First-principles data

Formula, Space group, System, Method, CBM depth below vacuum [eV], experiment
BaMgBiH, #129, "(100) face, 7.1 Å thick layer", r²SCAN+D3(BJ), 2.63, -
Mg2HfO4, #12, "(100) face, 21.1 Å thick layer", DFT (r2SCAN), 2.05, -
PbCdSnS3, P3m1, "(11-20) surface, 4.0 Å film", r²SCAN+rVV10, 3.08, -
Rb2PdCl3I, #38, "(110) face, 8.2 Å thick layer", hybrid DFT (HSE06), 3.43, -
FrK2NbO4, #121, "(100) face, 9.7 Å thick layer", hybrid DFT (HSE06), 2.13, -
ordered Mg0.5Cd0.5Te, #26, "(110) face, 11.9 Å thick layer", HSE12s, 3.42, -
Sn2PtS6, -, free-standing 2D crystal, hybrid DFT (HSE06), 4.56, -
AlB2P2As, #5, "(100) face, 10.3 Å thick layer", HSE12s+SOC, 4.09, -
Cs2GeBr6, Fm-3m, "(110) surface, 11.3 Å film", PBEsol+D3, 5.05, -
KTlCl4, I41/a, "(001) surface, 3.8 Å film", HSE12s, 4.16, -
SnO2, #62, "(100) face, 9.2 Å thick layer", DFT (LDA), 6.79, SnO2 (P42/mnm): electron affinity = 4.5 eV
Li2CaBr4, C2/m, "(010) surface, 8.5 Å film", DFT (r2SCAN), 1.99, -
AsSe2, #12, "free-standing 2D crystal, 5 monolayers", PBEsol+D3, 4.43, -
LiGeBiTe3, #156, "(11-20) face, 6.4 Å thick layer", DFT (r2SCAN), 4.19, -
CdTiTeO6, #149, "(11-20) face, 7.7 Å thick layer", HSEsol, 4.94, -
SrZnO2, P3121, "(10-10) surface, 16.3 Å film", DFT (LDA), 1.88, -